DFT results

RuO(Me-amd)* on Ru(0001), Me-amd: N,N'-dimethylacetamidinate; rev-vdW-DF2; shortest adsorbate-surface Ru-Ru bond length 2.30 Å; shortest adsorbate-to-substrate N–Ru bond distance 2.07 Å; shortest adsorbate-to-substrate C–Ru bond distance 2.19 Å; shortest adsorbate-to-substrate O–Ru bond distance 1.97 Å; Ru-N bond length of the adsorbed species 2.11 Å; maximum C–N bond distance in the adsorbate 1.47 Å